We ran PBEsol ΔSCF on r2SCAN+rVV10 geometries on a surface Ta atom (bonded to 10 Ta, and to F and W of the adsorbate; level with the adsorbate-free surface's top heavy atom) beside reacted WF6 (split into F4W (on Ta) and 2 × F (on Ta)) on Ta(110) (clean surface) (surface coverage 0.81 nm⁻²) (remark: its lab check passed, but had no case like this; other products may be lower) and found that its BE(Ta 4f7/2) relative to the Fermi edge with single-line experimental calibration is 22.07 eV and its Ta 4f7/2 core-level shift with respect to the substrate line is 0.51 eV.